Calculated properties

amorphous InGaZnO4 of low density (4.75 g/cm³), Zn atom (neighbours O at 1.85, 1.95 and 2.01 Å; nearest metal In at 2.99 Å; 2.25 Å from the defect) at an O vacancy with one H 3.1 Å away (charge 0; as H on metal; the missing O was bonded to 1 In, 1 Ga and 1 Zn; the metals nearest to the vacant site are In at 1.7 Å, Zn at 2.2 Å, Zn at 3.2 Å, In at 3.4 Å and Ga at 3.4 Å) / HSE06 on r2SCAN geometries (remark: not checked against measurements; a learned potential made the glass; the isotropic part lacks core polarization; this form is never the stable one in HSE06) / ⁶⁷Zn isotropic hf coupling: 9.4 MHz / ⁶⁷Zn HFC tensor principal value of least magnitude: 7.7 MHz / intermediate-magnitude ⁶⁷Zn A-tensor principal component: 8.6 MHz / largest-magnitude principal component of the zinc-67 hyperfine interaction: 11.8 MHz